Computed values

Hg8Zn3NiTe12 in P1, no. 1 by r²SCAN+rVV10 → crystallographic density Dx 7.35 g/cm3, energy above the convex hull of competing phases 29 meV atom⁻¹, E_coh per atom 2.14 eV/atom
WTe4O5F20 in P-1, no. 2 by r2SCAN → r2SCAN electronic dielectric constant 2.24
rhombohedral Bi2Se3 in R-3m by r2SCAN → shear modulus G 15 GPa, modulus of elasticity 36 GPa [observed: Bi2Se3 (R-3m): Young's modulus = 70 GPa (360 nm film on c-plane sapphire, nanoindentation)]
Ag2CdIn2Sn in Fmm2, no. 42 by r²SCAN+rVV10 → shear modulus G 17 GPa, modulus of elasticity 47 GPa
CsCuO in Cmcm, no. 63 by HSE06 → calculated Eg^dir 2.47 eV, bandgap calculated with spin–orbit coupling (SOC) 2.39 eV, crystallographic density Dx 4.36 g/cm3, energy above the convex hull of competing phases -55 meV atom⁻¹
Ni2V4O9 in Cc, no. 9 by r²SCAN+rVV10 → bulk elastic modulus 226 GPa
AgGa2AsSe2 in I-4m2, neutral Ag vacancy by r²SCAN+rVV10 → net magnetic moment of the vacancy supercell relative to the pristine supercell 0.00 μ_B
In24RhAs7Se48 in P1, no. 1 by r²SCAN+rVV10 → enthalpy of formation -0.5 eV/atom